* Al$_{2}$Se$_{4}$Sr (space group Cccm, orthorhombic): r2SCAN + SOC r2SCAN band gap with spin-orbit coupling 3.64 eV